Simulation summary

formula; symmetry; system; theory; remark; result; experiment
MgCu2-type Al₂Ca; -; Cd substituting for Al, site fraction 1/32; r²SCAN; -; "a 7.999 angstrom; average distance from the dopant site to its 6 nearest neighbors 2.868 angstrom; per-atom volume change ΔV/V0 0.520 %"; -
Al₂LaO₆Y; R32; Lu substituting for Y, site fraction 1/4; PBE; -; "a 5.356 angstrom; lattice parameter c 12.99 angstrom; average distance from the dopant site to its 3 nearest neighbors 2.238 angstrom; per-atom volume change ΔV/V0 -0.311 %"; -
In5AlAs4P2; Pmm2; Zn substituting for In (site 2 of 3), 1 in 10; r²SCAN; -; "a 4.162 angstrom; unit cell dimension b 12.55 angstrom; lattice parameter c 5.959 angstrom; average distance from the dopant site to its 4 nearest neighbors 2.446 angstrom; per-atom volume change ΔV/V0 -2.091 %"; -
GaIn₃N₄; Cm; Ge substituting for Ga, +1.2% in-plane biaxial strain, (001)-oriented (hexagonal parent {10-11}), doping level 1 in 4; PBE; -; "a 12.85 angstrom; unit cell dimension b 3.526 angstrom; lattice parameter c 6.036 angstrom; average distance from the dopant site to its 4 nearest neighbors 1.969 angstrom; per-atom volume change ΔV/V0 0.374 %"; -
NiCu2Au; P2/m; -; LDA; -; "a 4.394 angstrom; unit cell dimension b 2.662 angstrom; lattice parameter c 8.535 angstrom; lattice parameter β (conventional cell) 101.3 °"; -
Sn2PtS4Se2; -; P substituting for Se in a sheet, 1 in 6; PBE; -; "a 3.734 angstrom; unit cell dimension b 19.25 angstrom; distance between the outermost atomic planes 3.022 angstrom; average distance from the dopant site to its 3 nearest neighbors 2.437 angstrom; relative variation of the area per atom 0.269 %"; -
CdO₃Zn₂; Imm2; Cu substituting for Zn, site fraction 1/10; PBEsol; -; "a 3.343 angstrom; unit cell dimension b 10.12 angstrom; lattice parameter c 4.607 angstrom; average distance from the dopant site to its 4 nearest neighbors 1.962 angstrom; per-atom volume change ΔV/V0 -0.344 %"; -
hexagonal close-packed Tc; -; -; PBEsol; -; "a 2.723 angstrom; lattice parameter c 4.352 angstrom; mass density 11.64 g/cm3; avg. NN distance rNN 2.684 angstrom; shortest interatomic distance 2.684 angstrom"; a = 2.735, c = 4.388 Å (hcp), density 11.496 g/cm³ (298 K, X-ray)
C₂MoSi; P4̄m2; Sb substituting for Mo, site fraction 1/8; PBE; -; "a 3.142 angstrom; lattice parameter c 4.861 angstrom; average distance from the dopant site to its 4 nearest neighbors 2.191 angstrom; per-atom volume change ΔV/V0 1.090 %"; -
AlNbRu₄Ti₂; R3̄m; Zn substituting for Al, site fraction 1/4; PBE; -; "a 4.364 angstrom; lattice parameter c 21.43 angstrom; average distance from the dopant site to its 14 nearest neighbors 2.840 angstrom; per-atom volume change ΔV/V0 0.056 %"; -
Rb2BrI; P4/mmm; Se substituting for I, 1 in 8; PBEsol; -; "a 4.996 angstrom; lattice parameter c 7.069 angstrom; average distance from the dopant site to its 6 nearest neighbors 3.460 angstrom; per-atom volume change ΔV/V0 -1.147 %"; -
AlAs₄Ga₃; Amm2; Ge substituting for Al, with 25% germanium; PBEsol; -; "a 4.059 angstrom; unit cell dimension b 8.046 angstrom; lattice parameter c 11.38 angstrom; average distance from the dopant site to its 4 nearest neighbors 2.510 angstrom; per-atom volume change ΔV/V0 0.922 %"; -
NaSb3F10; P63; As substituting for Sb, 1 in 6; PBE; -; "a 8.399 angstrom; lattice parameter c 8.138 angstrom; average distance from the dopant site to its 3 nearest neighbors 1.790 angstrom; per-atom volume change ΔV/V0 0.578 %"; -
AuCuO; Cmme; Pb substituting for Au, site fraction 1/8; LDA; doubtful; "a 5.829 angstrom; unit cell dimension b 7.207 angstrom; per-atom volume change ΔV/V0 2.937 %"; -
AlB₂N₃; Imm2; O substituting for N (4-fold site), site fraction 1/15; PBE; -; "a 2.710 angstrom; unit cell dimension b 8.253 angstrom; lattice parameter c 3.950 angstrom; average distance from the dopant site to its 2 nearest neighbors 1.743 angstrom; per-atom volume change ΔV/V0 0.011 %"; -
tetragonal AgGaS₂; -; -; PBEsol; -; a 5.668 angstrom; a = 5.755 Å
Fe3Ni2; P4/mmm; -; PBE; -; "a 2.500 angstrom; lattice parameter c 18.25 angstrom"; -
BaCa₂F₆; P3̄m1; -; PBEsol; -; "a 4.034 angstrom; lattice parameter c 9.787 angstrom; mass density 3.990 g/cm3; avg. NN distance rNN 2.354 angstrom; shortest interatomic distance 2.273 angstrom"; -
O₄RuW; -; (010) slab, approximately 14 Å in thickness, {110}-oriented with respect to the parent tetragonal axes; PBEsol; -; "a 2.774 angstrom; unit cell dimension b 6.764 angstrom; avg. NN distance rNN 1.943 angstrom; distance between the outermost atomic planes 12.99 angstrom"; -
Li4Zn4As3P; P-43m; Ga substituting for Zn, 12.5% Ga; PBE; -; "a 5.954 angstrom; average distance from the dopant site to its 4 nearest neighbors 2.596 angstrom; per-atom volume change ΔV/V0 1.972 %"; -
Ga₂SSe; P3m1; -; PBE+D3(BJ); -; "a 3.692 angstrom; lattice parameter c 31.40 angstrom"; -
WMoS2Se2; P-3m1; Nb substituting for W, 1 in 6; r2SCAN+D3(BJ); -; "a 3.251 angstrom; lattice parameter c 25.19 angstrom; average distance from the dopant site to its 6 nearest neighbors 2.503 angstrom; per-atom volume change ΔV/V0 0.174 %"; -
Al₂C₄Ti₃W₃; P3̄m1; Zr substituting for Ti (6-fold site), with 11.1% zirconium; PBE; -; "a 3.086 angstrom; lattice parameter c 18.65 angstrom; average distance from the dopant site to its 6 nearest neighbors 2.270 angstrom; per-atom volume change ΔV/V0 1.431 %"; -
AlInO₃; C2/m; -; PBEsol; -; "a 12.84 angstrom; unit cell dimension b 3.172 angstrom; lattice parameter c 5.924 angstrom"; -
Ge2SSe; P21/m; -; rVV10; -; "a 4.488 angstrom; unit cell dimension b 3.834 angstrom; lattice parameter c 10.99 angstrom; mass density 4.502 g/cm3; avg. NN distance rNN 2.520 angstrom; lattice parameter β (conventional cell) 90.78 °"; -
Ge₃N₈Si₃; R3; Bi substituting for Si, site fraction 1/6; PBEsol; -; "a 9.541 angstrom; lattice parameter c 5.838 angstrom; average distance from the dopant site to its 4 nearest neighbors 2.192 angstrom; per-atom volume change ΔV/V0 5.918 %"; -
Al₅As₆In; Cm; -; PBEsol; -; "a 15.07 angstrom; unit cell dimension b 4.056 angstrom; lattice parameter c 9.676 angstrom"; -
Ag5CuSn2; Pm; Au substituting for Ag (site 3 of 5), 10% Au; PBEsol; -; "a 5.058 angstrom; unit cell dimension b 4.685 angstrom; lattice parameter c 5.907 angstrom; average distance from the dopant site to its 12 nearest neighbors 2.923 angstrom; per-atom volume change ΔV/V0 0.028 %"; -
CsCl-type RuSi; -; -; PBEsol; -; "a 2.910 angstrom; mass density 8.707 g/cm3; avg. NN distance rNN 2.520 angstrom; shortest interatomic distance 2.520 angstrom"; a = 2.9 Å (α, CsCl type), density 8.5 g/cm³ (β, B2)
Ge4SSeTe2; Pm; As substituting for Se, 1 in 4; PBEsol; -; "a 4.131 angstrom; unit cell dimension b 3.992 angstrom; lattice parameter c 11.44 angstrom; average distance from the dopant site to its 6 nearest neighbors 2.732 angstrom; per-atom volume change ΔV/V0 -1.251 %"; -
Ge₃Si; P3m1; As substituting for Ge (site 4 of 6), with 4.17% arsenic; PBEsol; -; "a 3.964 angstrom; lattice parameter c 12.99 angstrom; average distance from the dopant site to its 4 nearest neighbors 2.503 angstrom; per-atom volume change ΔV/V0 0.610 %"; -
AsIn₃P₂; P4mm; -; PBE; -; "a 3.996 angstrom; lattice parameter c 8.595 angstrom; mass density 5.823 g/cm3; avg. NN distance rNN 2.617 angstrom; shortest interatomic distance 2.382 angstrom"; -